We ran rev-vdW-DF2 on cyclo-CH(SiI2)CHCHCHCH adsorbed on the Co/Si-terminated CoSi(100) surface (remark: this method missed its lab check; a bond is so stretched that an adsorbate may be little more than its pieces) and found that its reaction energy of formation from gaseous HI, SiH4, CH4 and H2 is 1.01 eV.

When gaseous Mo(CF3)F5⁺ (doublet, rearranged, cation of: pentafluoro(trifluoromethyl)molybdenum) is calculated with ωB97X-D3(BJ), the interatomic distance d(Mo-C) is 3.428 Å and the minimum internuclear distance r_min(Mo–F) is 1.768 Å.

We ran HSE06 on B31 RhSi (remark: not checked against measurements) and found that its ballistic conductance per unit area across the (001) plane is 0.232 ×10¹⁵ S/m², its ballistic conductance per unit area across the (100) plane is 0.103 ×10¹⁵ S/m², its ballistic conductance per unit area across the (010) plane is 0.312 ×10¹⁵ S/m², its ballistic conductance per unit area across the (110) plane is 0.276 ×10¹⁵ S/m², its ballistic conductance per unit area across the (101) plane is 0.169 ×10¹⁵ S/m² and its ballistic conductance per unit area across the (011) plane is 0.300 ×10¹⁵ S/m².

When MoO2Cl2 adsorbed on a full inhibitor layer of pinacolborane (bound by HBpin + H* → BC6H12O2* + H2; 2.8 per nm²) on a-SiO2 with a surface OH coverage of 4.1 per nm² (1.45 nm² of surface per supercell) is calculated with transition-state theory on HSE06-D3(BJ)//r2SCAN+rVV10 (remark: not checked against measurements; one patch of a glass that a learned potential made; the reference layer relaxed to a lower form; the slab has a lower form; with estimated vibrations), the log10 of the molecular desorption rate constant in s⁻¹ at 250 °C is 12.6.

When S substituting for Al at the coincidence interface of Al-terminated θ-CuAl2(001) with O-terminated α-quartz SiO2(0001) (substituting for Al 0.6 Å from the interface plane, one solute atom per 1.08 nm², matched at 3:5 surface cells, rotated by 15°, SiO2 strained by 3.5% and -0.4%) is calculated with r2SCAN (remark: not checked against measurements; an idealized interface, with no sites tried inside the SiO2; the partner has distorted; the solute relaxes over 1 Å off that site), the impurity segregation energy with respect to a substitutional lattice site in bulk CuAl2 (negative if bound) is -1.64 eV.

We ran LAK on r2SCAN geometries on SiGe (F-43m) with Ga on 6.25% of the Si sites (1.5×10²¹ cm⁻³) (ordered alloy, periodic array of neutral dopants, at the undoped r2SCAN lattice, no spin-orbit coupling) (remark: not checked against measurements) and found that its free holes per dopant is 1.

When a freestanding 0.63 nm thick membrane with (100) surface orientation, made of Mo (Im-3m, cubic) (4 atomic layers thick, top surface covered by an ordered chlorine overlayer at 10.1 atoms nm⁻²) is calculated with RPBE on rescaled r2SCAN geometries, the N(EF) per atom of the conductor is 0.582 states/(eV atom).

We ran r2SCAN on Si impurity at the (10-12) symmetric tilt boundary with [1-210] tilt axis in hexagonal close-packed Ru (solute coverage of one atom per 0.69 nm²) (remark: not checked against measurements) and found that its E(solute at its as-cleaved free-surface site) − E(solute on a substitutional site in bulk Ru) is -1.02 eV.

When the reaction SiHCl3(g) → SiCl3* + H* (dissociative adsorption) at the two atoms of the upper terrace's last dimer (bare Si and bare Si) on clean silicon (001) 2×1 surface with SB steps of the rebonded type (slab model with a 4.73 nm² lateral cell) is calculated with RPBE//r2SCAN+rVV10 (remark: not checked against measurements; the steps were kept buckled, though a level form with spins is lower in some methods), the E_ads of the unreacted molecule (negative = bound) is 0.18 eV and the E(product) − E(separated reactants) is -1.56 eV.

When an O atom (bonded to 1 Ga and 3 Zn at 1.83 to 2.19 Å) in amorphous In-Ga-Zn oxide (In:Ga:Zn = 2:1:3) (defect-free, quenched sample 1) is calculated with HSE06 on r2SCAN geometries (remark: such values missed their lab check; a learned potential made the glass), the C_Q (e²qQ/h) of ¹⁷O is -4.63 MHz.

We ran scalar-relativistic PBE0 on a neutral Rb atom interacting with a neutral Zr atom in vacuum (vs. Ecm, classical scattering on the repulsive part of V(r), lowest state found) (remark: not checked against measurements) and found that its transport cross section at 100 eV is 5.09 Å², its transport cross section at 300 eV is 3.10 Å², its transport cross section at 1000 eV is 1.61 Å² and its transport cross section at 3000 eV is 0.838 Å².

We ran optB88-vdW//PBE0-D3(BJ) on the gas-phase reaction cyclo[C(O)CH2CHCHCHCHCHCH] → cyclo[C(O)CH2CHCHCHCHCCH] + H (remark: not checked against measurements; a species has a lower, rearranged form) and found that its molar reaction enthalpy at 298 K is 390.6 kJ/mol.